1. V7Pt in I4/mmm, (100) surface, 10.5 Å film: r²SCAN+SOC computed band gap 0.00 eV
2. Cu8Al3 in C2/m: HSE computed band gap 0.00 eV
3. monoclinic Pb4 S2 Se1 Te1 in C2/m: r²SCAN computed band gap 0.80 eV
4. CaMgLa2 in P4/mmm, (110) surface, 14.1 Å film: LDA computed band gap 0.00 eV